r2SCAN+rVV10 predicts that the reaction Ru(acac)2(CO)2 → Ru(acac)(CO)2* + acac* (Ru(acac)2(CO)2 = bis(acetylacetonato)dicarbonylruthenium) at a full inhibitor layer of aniline (bound by aniline → C6H6N* + ½ H2; 5.4 per nm²), less one molecule per cell, on Cu (111), bare (A = 1.48 nm² per cell) (remark: a surface atom is drawn up, over an unknown barrier; an unconfirmed saddle; the inhibitors move aside, over an unknown barrier) has a Bader charge of the reacting Cu atom at the transition state of 0.69 e and a Bader charge of the reacting Ru atom at the transition state of 1.16 e.